When a free pair of neutral technetium and thallium atoms (lowest electronic state found, head-on collision, by centre-of-mass energy) is calculated with scalar-relativistic CCSD(T) (remark: not checked against measurements), the distance of closest approach (at 300 eV) is 0.989 Å.
When a free pair of neutral helium and tungsten atoms (lowest electronic state found, head-on collision, by centre-of-mass energy) is calculated with scalar-relativistic LDA (remark: not checked against measurements), the distance of closest approach (at 300 eV) is 0.471 Å, the distance of closest approach (at 1000 eV) is 0.2975 Å and the distance of closest approach (at 3000 eV) is 0.1829 Å.
When an isolated pair of neutral B and Se atoms (lowest electronic state found, head-on collision, by centre-of-mass energy) is calculated with scalar-relativistic r2SCAN (remark: not checked against measurements), the distance of closest approach (at 1000 eV) is 0.3524 Å and the distance of closest approach (at 3000 eV) is 0.2111 Å.
We ran scalar-relativistic ωB97M-V on a homonuclear pair of neutral lanthanum atoms in isolation (lowest electronic state found, head-on collision, by centre-of-mass energy) (remark: not checked against measurements) and found that its distance of closest approach (at 1000 eV) is 0.747 Å and its distance of closest approach (at 3000 eV) is 0.538 Å.